Calculated properties

Crystal	Symmetry	Case	Method	Remark	Result
I6 In2 Rb1 Y1	R3	-	WC	doubtful: it includes the strain energy of another functional's geometry	energy of formation -1.18 eV/atom
ordered Cd0.75Hg0.25S	Amm2	-0.75% (010) biaxial strain	LDA	-	volume 24.8 Å³/atom